DFT results

monoclinic Bi4Se3S3 (space group P2/m) by PBE+D3(BJ) -> bulk modulus 37 GPa
trigonal CuAlTe2 (space group P3m1) by DFT-PBE (remark: doubtful) -> bulk modulus 44 GPa
Ca6N2SbAs (space group Fm-3m) by PET-OMat-S+D3(BJ) (machine-learned potential) -> bulk modulus 64 GPa
tetragonal Au2BrCl (space group I41md) by DFT-r2SCAN -> bulk modulus 16 GPa
In2Ga2SSe3 (space group Cm) by PET-OMat-S+D3(BJ) (machine-learned potential) -> bulk modulus 29 GPa
monoclinic NiCu6 (space group C2/m) by PET-OMat-S (machine-learned potential) -> bulk modulus 153 GPa
triclinic Cd5Hg3SSeTe6 (space group P1) by MACE-MPA-0+D3(BJ) (machine-learned potential) -> bulk modulus 41 GPa
tetragonal ScAlN2 (space group P4/mmm) by DFT-PBE -> bulk modulus 212 GPa
rhombohedral InAlO3 (space group R3c) by MACE-MPA-0 (machine-learned potential) -> bulk modulus 167 GPa
orthorhombic Ga3Al2P3As2 (space group Imm2) by DFT-PBEsol -> bulk modulus 79 GPa
monoclinic HgZn7Se7S (space group Pm) by SevenNet-l3i5 (machine-learned potential) -> bulk modulus 56 GPa
CdHgSeTe (space group P3m1) by SevenNet-0 (machine-learned potential) -> bulk modulus 37 GPa
tetragonal GeSi2C2Sn (space group I-4m2) by PET-MAD-S 1.6 (machine-learned potential) -> bulk modulus 130 GPa
monoclinic Sn2GeSi3N8 (space group Pm) by PET-MAD-S 1.6+D3(BJ) (machine-learned potential) -> bulk modulus 151 GPa
MgZn7S6Se2 (space group P3m1) by PET-OMat-S (machine-learned potential) -> bulk modulus 63 GPa
NiRu3Al4 (space group Im-3m) by DFT-r2SCAN -> bulk modulus 211 GPa
monoclinic WMo2S3Se3 (space group Cm) by MACE-MPA-0+D3(BJ) (machine-learned potential) -> bulk modulus 71 GPa
trigonal Sn2GeSeTe2 (space group P3m1) by DFT-PBE -> bulk modulus 32 GPa
Al3In9S14 (space group Pm) by PET-OMat-S (machine-learned potential) -> bulk modulus 32 GPa
orthorhombic SnSiGe2O8 (space group Immm) by DFT-PBEsol -> bulk modulus 222 GPa
trigonal CuZnS2 (space group P3m1) by DFT-PBE -> bulk modulus 75 GPa
orthorhombic GaAl2N3 (space group Cmc21) by DFT-PBEsol -> bulk modulus 197 GPa
GaAl4As4Sb (space group R3m) by PET-MAD-S 1.6 (machine-learned potential) -> bulk modulus 64 GPa
tetragonal Si3Ge (space group P-4m2) by GFN1-xTB (tight binding) -> bulk modulus 81 GPa
cubic Si7Ge (space group P-43m) by DFT (LDA) -> bulk modulus 94 GPa
cubic Y4P3N (space group Pm-3m) by PET-OMat-S (machine-learned potential) -> bulk modulus 90 GPa
orthorhombic In4GaP5 (space group Imm2) by PET-OMat-S (machine-learned potential) -> bulk modulus 61 GPa
monoclinic ZrSn3Se7S (space group Cm) by PET-MAD-S 1.6+D3(BJ) (machine-learned potential) -> bulk modulus 35 GPa
Cu2AlBSe4 (space group I-4) by PET-OMat-S (machine-learned potential) -> bulk modulus 74 GPa
trigonal Au2Ge2Te5 (space group P-3m1) by PET-OMAD-S (machine-learned potential) (remark: doubtful: the cell is unstable against strain in DFT) -> bulk modulus 69 GPa
PdAu2Ag (space group P2/m) by EAM (force field) -> bulk modulus 162 GPa
In2AlAs2Sb (space group P3m1) by DFT (LDA) -> bulk modulus 57 GPa